First-principles data

compound  case  theory  remark  ¹⁷O QCC (C_Q) [MHz]  EFG tensor asymmetry
low-density a-InGaZnO$_{4}$ model with ρ = 5.24 g·cm⁻³  O atom (bonded to 2 Ga and 1 Zn; 2.78 Å from the defect) at an O vacancy (charge +2; the missing O was bonded to 2 Ga and 1 Zn; nearest metals Ga at 2.2 Å, Zn at 2.3 Å, Ga at 2.6 Å, Zn at 3.0 Å and Ga at 3.3 Å)  r²SCAN  such values missed their lab check; a learned potential made the glass; the structure isn't a minimum in HSE06; includes a lasting rearrangement of the glass  5.80  0.72